When Mg2YSi2 in P4/mmm (+1.6% biaxial strain in the (001) plane) is calculated with HSEsol, the lowest optical phonon at the zone centre (negative if imaginary) is 139.8 cm⁻¹.